DFT results

[DFT (PBEsol)] SiMoO5 [C2/c]: average electron effective mass = 1.06 mₑ
[HSE06 hybrid DFT] tantalum silicide TaSi [P-6m2]: formation energy from the elements = -0.32 eV atom⁻¹
[optB86b-vdW] La4P3Se [I4/mmm]: atomic volume = 27.4 Å³/atom
[PBE0] ordered CaBr3.5Cl0.5 [P1]: computed band gap Eg = 3.63 eV
[DFT (PBEsol)] scandium gallium silicide Sc2GaSi2 [P4/mbm]: atomic volume = 16.9 Å³/atom
[r2SCAN meta-GGA] barium vanadium nickel phosphide BaVNiP2 [I-4m2], -0.8% biaxial strain in the (110) plane: D(E) averaged from about 0.2 eV below to about 0.2 eV above EF = 0.333 states/eV per atom, near-EF spin polarization = 54.83 %, largest on-site spin moment = 1.254 Bohr magnetons, strain energy per atom = 1.257 meV/atom, mean in-plane stress (negative in compression) = -1.325 GPa
[r2SCAN+rVV10] MgCd2S2Se [Imm2], at 2 GPa: computed band gap Eg = 1.99 eV
[DFT (PBEsol)] lithium vanadium fluoride LiVF6 [C2/m], -2.4% uniaxial strain along [001] (remark: without LO-TO splitting): highest Γ-point phonon frequency = 674 cm^-1